Calculations on beta-cristobalite SiO2 (space group I-42d) with G0W0+BSE yield a lowest direct exciton binding energy of 1.380 eV and an index of refraction at 589 nm (excitons included) of 1.501. In experiments on SiO2 (amorphous, fused silica glass), the refractive index is 1.458 (at 589 nm). In experiments on SiO2 (α-quartz, P3121), the exciton binding energy is 0.6 eV (single crystal, approximate, absorption edge minus first exciton peak).
Calculations on tetragonal yttrium oxyfluoride (space group P4/nmm, #129) (shear strain of +4.5% between the [110] and [001] directions) with HSE06+BSE yield a lowest direct exciton binding energy of 0.996 eV, a photon energy of the first optically allowed exciton resonance of 6.127 eV and an index of refraction at 589 nm (excitons included) of 1.894. Measurements on unstrained YOF (tetragonal, P4/nmm) find a refractive index of 1.682 (at 589 nm, least principal value).